First-principles data

Task: estimate the HSE06 hybrid DFT result for the (P(Ge)–Sn(Ge)) defect complex in diamond-cubic germanium [Fd-3m] (charge-state-specific ground-state geometry).
Answer: relaxation volume ΔV_rel of the +1 charge state, Fermi energy at the valence band edge 7.0 Å³, relaxation volume for q = +1, E_F at the CBM 15.1 Å³, change in formation energy per unit tensile biaxial strain in the (001) plane for charge state +1 with the Fermi level at the valence band maximum -41 meV/% and strain derivative of the defect formation energy under uniaxial tension along [110], charge state +1, Fermi level at the VBM -20 meV/%

Q: What does HSEsol give for the (Zn(Al)–H(i)) defect complex in α-aluminium oxide [R-3c] (charge-state-specific ground-state geometry) (remark: not checked against measurements)?
A: The relaxation volume ΔV_rel of the +1 charge state, Fermi energy at the valence band edge is 8.2 Å³ and the relaxation volume for q = +1, E_F at the CBM is 16.1 Å³.

Q: What does RPBE give for Nb on Fe's site in bcc Fe [Im-3m] (remark: this method missed its lab check)?
A: The Ω_rel is 8.2 Å³, the biaxial strain coefficient of the formation energy, (110) plane, tensile strain positive is -101 meV/% and the dE_f/dε (uniaxial stress ∥ [100], tensile ε > 0) is -27 meV/%.

Q: What does DD-r2SCAN give for the (In(Hf)–S(O)) defect complex in m-hafnium dioxide (charge-state-specific ground-state geometry) (remark: not checked against measurements)?
A: The relaxation volume ΔV_rel of the -1 charge state, Fermi energy at the valence band edge is 8.7 Å³, the relaxation volume for q = -1, E_F at the CBM is 7.5 Å³, the change in formation energy per unit tensile biaxial strain in the (001) plane for charge state -1 with the Fermi level at the valence band maximum is -315 meV/% and the strain derivative of the defect formation energy under uniaxial tension along [100], charge state -1, Fermi level at the VBM is -76 meV/%.

Q: What does r2SCAN meta-GGA give for C migration by the interstitial mechanism in TaB2 [P6/mmm] (at the highest saddle for diffusion in three dimensions, C next to 3 B) (remark: the real crystal is probably full of vacancies, unlike this ideal one; rough, from a coarse k-mesh)?
A: The Ω_rel is 10.8 Å³.

Q: What does HSE06 hybrid DFT give for the (Al(Zn)–V(Zn)) defect complex in sphalerite zinc(II) selenide (charge-state-specific ground-state geometry) (remark: not checked against measurements)?
A: The Ω_rel at q = 0 is -7.9 Å³, the min. slope of formation energy vs. (001) biaxial tensile strain across orientational variants of the defect, charge 0 is 7 meV/%, the largest (most positive or least negative) strain derivative of the formation energy among defect orientations, (001) biaxial tension, q = 0 is 35 meV/%, the rate of change of the formation energy with uniaxial-stress tensile strain along [110], q = 0, lowest value over orientations is 1 meV/% and the strain sensitivity of the defect formation energy under [110] uniaxial tensile stress, signed maximum over orientations (q = 0) is 31 meV/%.

Task: estimate the HSE06 hybrid DFT result for Mg on Si's site next to interstitial F in 4H-SiC [P63mc] (in its lowest form at each charge) (remark: the spin is unsure; not checked against measurements).
Answer: relaxation volume ΔV_rel of the +1 charge state, Fermi energy at the valence band edge 15.1 Å³, relaxation volume for q = +1, E_F at the CBM 15.5 Å³, change in formation energy per unit tensile biaxial strain in the (001) plane for charge state +1 with the Fermi level at the valence band maximum -331 meV/%, rate of change of the formation energy with uniaxial-stress tensile strain along [100], q = +1, Fermi energy at the valence band edge, lowest value over orientations -134 meV/% and maximum strain derivative of the defect formation energy over orientations, uniaxial tension along [100], charge state +1, Fermi level at the VBM -129 meV/%

Q: What does r2SCAN meta-GGA give for the (Al(Y)–N(O)) defect complex in C-type yttrium(III) oxide (charge-state-specific ground-state geometry) (remark: not checked against measurements)?
A: The relaxation volume ΔV_rel of the +2 charge state, Fermi energy at the valence band edge is -4.0 Å³ and the relaxation volume for q = +2, E_F at the CBM is 4.7 Å³.

Task: estimate the DD-r2SCAN result for the (N(Si)–Pt(Si)) defect complex in diamond cubic silicon [Fd-3m] (charge-state-specific ground-state geometry).
Answer: relaxation volume ΔV_rel of the +1 charge state, Fermi energy at the valence band edge -27.2 Å³, relaxation volume for q = +1, E_F at the CBM -30.0 Å³, change in formation energy per unit tensile biaxial strain in the (001) plane for charge state +1 with the Fermi level at the valence band maximum 213 meV/%, rate of change of the formation energy with uniaxial-stress tensile strain along [110], q = +1, Fermi energy at the valence band edge, lowest value over orientations 19 meV/% and maximum strain derivative of the defect formation energy over orientations, uniaxial tension along [110], charge state +1, Fermi level at the VBM 180 meV/%

Task: estimate the HSEsol result for the (Sc(Mg)–V(Mg)) defect complex in rock-salt magnesia (charge-state-specific ground-state geometry) (remark: not checked against measurements).
Answer: relaxation volume ΔV_rel of the -1 charge state, Fermi energy at the valence band edge 5.2 Å³, relaxation volume for q = -1, E_F at the CBM -4.9 Å³, minimum dE_f/dε over defect orientations for biaxial tensile strain in the (001) plane, q = -1, E_F at the VBM -84 meV/%, biaxial strain coefficient of the defect formation energy ((001) plane, tensile positive), highest value over all orientations, charge state -1, Fermi energy at the valence-band edge -67 meV/%, rate of change of the formation energy with uniaxial-stress tensile strain along [110], q = -1, Fermi energy at the valence band edge, lowest value over orientations -39 meV/% and maximum strain derivative of the defect formation energy over orientations, uniaxial tension along [110], charge state -1, Fermi level at the VBM -26 meV/%

Task: estimate the DD-r2SCAN result for the (P(In)–Si(In)) defect complex in zinc-blende indium(III) phosphide [F-43m] (charge-state-specific ground-state geometry).
Answer: relaxation volume ΔV_rel of the +1 charge state, Fermi energy at the valence band edge -24.8 Å³, relaxation volume for q = +1, E_F at the CBM -10.8 Å³, minimum dE_f/dε over defect orientations for biaxial tensile strain in the (001) plane, q = +1, E_F at the VBM 13 meV/%, biaxial strain coefficient of the defect formation energy ((001) plane, tensile positive), highest value over all orientations, charge state +1, Fermi energy at the valence-band edge 144 meV/%, rate of change of the formation energy with uniaxial-stress tensile strain along [110], q = +1, Fermi energy at the valence band edge, lowest value over orientations -85 meV/% and maximum strain derivative of the defect formation energy over orientations, uniaxial tension along [110], charge state +1, Fermi level at the VBM 108 meV/%

Q: What does DD-r2SCAN give for the (Mn(Ga)–Si(Ga)) defect complex in wurtzite gallium(III) nitride (charge-state-specific ground-state geometry) (remark: the pair may not be bound; not checked against measurements)?
A: The relaxation volume ΔV_rel of the +2 charge state, Fermi energy at the valence band edge is -4.3 Å³, the relaxation volume for q = +2, E_F at the CBM is 7.8 Å³, the change in formation energy per unit tensile biaxial strain in the (001) plane for charge state +2 with the Fermi level at the valence band maximum is -17 meV/%, the rate of change of the formation energy with uniaxial-stress tensile strain along [100], q = +2, Fermi energy at the valence band edge, lowest value over orientations is -49 meV/% and the maximum strain derivative of the defect formation energy over orientations, uniaxial tension along [100], charge state +2, Fermi level at the VBM is 27 meV/%.

Task: estimate the r2SCAN meta-GGA result for the (P(Ge)–V(Ge)) defect complex in alpha-quartz germanium oxide [P3121] (charge-state-specific ground-state geometry) (remark: depends on the cell's size; not checked against measurements).
Answer: relaxation volume ΔV_rel of the -1 charge state, Fermi energy at the valence band edge -36.4 Å³, relaxation volume for q = -1, E_F at the CBM -43.1 Å³, change in formation energy per unit tensile biaxial strain in the (001) plane for charge state -1 with the Fermi level at the valence band maximum 167 meV/%, rate of change of the formation energy with uniaxial-stress tensile strain along [100], q = -1, Fermi energy at the valence band edge, lowest value over orientations -40 meV/% and maximum strain derivative of the defect formation energy over orientations, uniaxial tension along [100], charge state -1, Fermi level at the VBM 146 meV/%

Task: estimate the HSE06 hybrid DFT result for the (Be(C)–Mg(C)) defect complex in C (carbon) [Fd-3m] (charge-state-specific ground-state geometry).
Answer: relaxation volume ΔV_rel of the -1 charge state, Fermi energy at the valence band edge 10.7 Å³, relaxation volume for q = -1, E_F at the CBM 9.8 Å³, minimum dE_f/dε over defect orientations for biaxial tensile strain in the (001) plane, q = -1, E_F at the VBM -601 meV/%, biaxial strain coefficient of the defect formation energy ((001) plane, tensile positive), highest value over all orientations, charge state -1, Fermi energy at the valence-band edge -527 meV/%, rate of change of the formation energy with uniaxial-stress tensile strain along [110], q = -1, Fermi energy at the valence band edge, lowest value over orientations -386 meV/% and maximum strain derivative of the defect formation energy over orientations, uniaxial tension along [110], charge state -1, Fermi level at the VBM -209 meV/%

Q: What does DD-r2SCAN give for the point defect Tc(Si) in zinc-blende SiGe (ordered alloy, lowest-energy configuration for each charge state) (remark: not checked against measurements)?
A: The Ω_rel at q = 0 is 2.8 Å³, the min. slope of formation energy vs. (001) biaxial tensile strain across orientational variants of the defect, charge 0 is -27 meV/%, the largest (most positive or least negative) strain derivative of the formation energy among defect orientations, (001) biaxial tension, q = 0 is -5 meV/%, the rate of change of the formation energy with uniaxial-stress tensile strain along [110], q = 0, lowest value over orientations is -13 meV/% and the strain sensitivity of the defect formation energy under [110] uniaxial tensile stress, signed maximum over orientations (q = 0) is -3 meV/%.

Q: What does HSE06 hybrid DFT give for the (P(Si)–Si(Hf)) defect complex in hafnon (hafnium orthosilicate) (charge-state-specific ground-state geometry) (remark: not checked against measurements)?
A: The relaxation volume ΔV_rel of the +1 charge state, Fermi energy at the valence band edge is -11.2 Å³, the relaxation volume for q = +1, E_F at the CBM is -7.3 Å³, the change in formation energy per unit tensile biaxial strain in the (001) plane for charge state +1 with the Fermi level at the valence band maximum is 358 meV/%, the rate of change of the formation energy with uniaxial-stress tensile strain along [100], q = +1, Fermi energy at the valence band edge, lowest value over orientations is 121 meV/% and the maximum strain derivative of the defect formation energy over orientations, uniaxial tension along [100], charge state +1, Fermi level at the VBM is 219 meV/%.

Q: What does DD-r2SCAN give for the (Zn(Ga)–Zn(Ga)) defect complex in monoclinic gallia (charge-state-specific ground-state geometry) (remark: the pair may not be bound; not checked against measurements)?
A: The relaxation volume ΔV_rel of the -2 charge state, Fermi energy at the valence band edge is 6.1 Å³, the relaxation volume for q = -2, E_F at the CBM is -8.3 Å³, the change in formation energy per unit tensile biaxial strain in the (001) plane for charge state -2 with the Fermi level at the valence band maximum is -110 meV/% and the strain derivative of the defect formation energy under uniaxial tension along [100], charge state -2, Fermi level at the VBM is -26 meV/%.

Q: What does DD-r2SCAN give for the (Si(Ga)–Zn(Ga)) defect complex in CuAu-I ordered InGaAs2 [P-4m2] (ordered alloy, lowest-energy configuration for each charge state) (remark: not checked against measurements)?
A: The Ω_rel at q = 0 is -4.5 Å³, the strain derivative of the formation energy in charge state 0 under tensile biaxial strain in the (001) plane is 16 meV/%, the minimum strain derivative of the defect formation energy over orientations, uniaxial tension along [100] of the tetragonal cell, charge state 0 is 7 meV/% and the max ∂E_form/∂ε for uniaxial stress along tetragonal [100], tension positive, maximum taken over orientations, charge state q = 0 is 8 meV/%.

Q: What does DD-r2SCAN give for Mg on Zr's site next to Ta on Zr's site in monoclinic ZrO2 [P21/c] (in its lowest form at each charge) (remark: not checked against measurements)?
A: The relaxation volume ΔV_rel of the -2 charge state, Fermi energy at the valence band edge is 0.2 Å³ and the relaxation volume for q = -2, E_F at the CBM is -0.4 Å³.

Task: estimate the DFT (PBEsol) result for the point defect Li(Nb) in bcc niobium metal (remark: a doubtful electronic state; this method missed its lab check).
Answer: Ω_rel -2.9 Å³

Task: estimate the DD-r2SCAN result for the (F(O)–Ge(Si)) defect complex in alpha-quartz silicon dioxide (charge-state-specific ground-state geometry) (remark: not checked against measurements).
Answer: relaxation volume ΔV_rel of the -1 charge state, Fermi energy at the valence band edge 5.2 Å³, relaxation volume for q = -1, E_F at the CBM -15.5 Å³, change in formation energy per unit tensile biaxial strain in the (001) plane for charge state -1 with the Fermi level at the valence band maximum -27 meV/%, rate of change of the formation energy with uniaxial-stress tensile strain along [100], q = -1, Fermi energy at the valence band edge, lowest value over orientations -27 meV/% and maximum strain derivative of the defect formation energy over orientations, uniaxial tension along [100], charge state -1, Fermi level at the VBM 5 meV/%

Q: What does HSE06 hybrid DFT give for the (Ge(Al)–Sc(Al)) defect complex in w-aluminum nitride (charge-state-specific ground-state geometry) (remark: not checked against measurements)?
A: The relaxation volume ΔV_rel of the -1 charge state, Fermi energy at the valence band edge is 14.6 Å³, the relaxation volume for q = -1, E_F at the CBM is 7.6 Å³, the change in formation energy per unit tensile biaxial strain in the (001) plane for charge state -1 with the Fermi level at the valence band maximum is -339 meV/%, the rate of change of the formation energy with uniaxial-stress tensile strain along [100], q = -1, Fermi energy at the valence band edge, lowest value over orientations is -134 meV/% and the maximum strain derivative of the defect formation energy over orientations, uniaxial tension along [100], charge state -1, Fermi level at the VBM is -114 meV/%.

Q: What does r2SCAN meta-GGA give for the point defect Ar(i) in IrO2 (iridium dioxide) [P42/mnm] (Ar at its preferred site, with 6 O and 6 Ir in its coordination shell) (remark: rough, from a coarse k-mesh)?
A: The Ω_rel is 10.3 Å³.

Task: estimate the DD-r2SCAN result for the (N(O)–Zr(La)) defect complex in A-type lanthanum(III) oxide (charge-state-specific ground-state geometry) (remark: not checked against measurements).
Answer: relaxation volume ΔV_rel of the +3 charge state, Fermi energy at the valence band edge 3.7 Å³ and relaxation volume for q = +3, E_F at the CBM 5.2 Å³

Task: estimate the HSEsol result for the (Al(Si)–P(Si)) defect complex in zircon-type ZrSiO4 (charge-state-specific ground-state geometry) (remark: not checked against measurements).
Answer: Ω_rel at q = 0 2.7 Å³, strain derivative of the formation energy in charge state 0 under tensile biaxial strain in the (001) plane -28 meV/% and ∂E_form/∂ε for [100] uniaxial loading with free lateral relaxation, tensile strain positive, charge 0 -13 meV/%

Task: estimate the r2SCAN meta-GGA result for the (N(i)–V(Li)) defect complex in LiAl (lithium aluminide) [Fd-3m] (remark: only metastable, as the same atoms are lower as a pair).
Answer: point-defect relaxation volume from a 256-site supercell calculation 0.1 Å³, d_min(defect–Al) 1.86 angstrom and offset of the N atom from the centre of the vacant lattice site 1.64 angstrom

Task: estimate the HSE06 hybrid DFT result for the (Al(Si)–Si(N)) defect complex in beta-silicon nitride (charge-state-specific ground-state geometry) (remark: the pair may not be bound; not checked against measurements).
Answer: Ω_rel at q = 0 19.0 Å³, strain derivative of the formation energy in charge state 0 under tensile biaxial strain in the (001) plane -710 meV/%, rate of change of the formation energy with uniaxial-stress tensile strain along [100], q = 0, lowest value over orientations -234 meV/% and strain sensitivity of the defect formation energy under [100] uniaxial tensile stress, signed maximum over orientations (q = 0) -176 meV/%

Q: What does r2SCAN meta-GGA give for Br bound to the Si vacancy in Ni3Si (trinickel silicide) [Pm-3m] (nearest neighbors of Br: 12 Ni) (remark: rough, from a coarse k-mesh)?
A: The Ω_rel is 8.4 Å³.

Task: estimate the HSE06 hybrid DFT result for the point defect S(i) in sinoite (disilicon dinitride oxide) (in the lowest-lying minimum on its diffusion path) (remark: a rival form or path lies close; not checked against measurements).
Answer: Ω_rel at q = 0 5.7 Å³

Task: estimate the r2SCAN meta-GGA result for the (Al(Zr)–Ta(Hf)) defect complex in HfZrO4 (HZO) [Pc] (ordered alloy, lowest-energy configuration for each charge state) (remark: not checked against measurements).
Answer: relaxation volume ΔV_rel of the -1 charge state, Fermi energy at the valence band edge -5.3 Å³ and relaxation volume for q = -1, E_F at the CBM -7.4 Å³

Q: What does DFT (PBEsol) give for the (Nb(Zr)–V(Zr)) defect complex in rock-salt zirconium mononitride (in the lowest-lying minimum on its diffusion path) (remark: a rival form or path lies close; not checked against measurements)?
A: The Ω_rel is -5.7 Å³.

Task: estimate the HSEsol result for the point defect Bi(B) in cubic boron arsenide [F-43m] (charge-state-specific ground-state geometry) (remark: not checked against measurements).
Answer: relaxation volume ΔV_rel of the +2 charge state, Fermi energy at the valence band edge 27.6 Å³, relaxation volume for q = +2, E_F at the CBM 25.6 Å³, change in formation energy per unit tensile biaxial strain in the (001) plane for charge state +2 with the Fermi level at the valence band maximum -391 meV/% and strain derivative of the defect formation energy under uniaxial tension along [110], charge state +2, Fermi level at the VBM -191 meV/%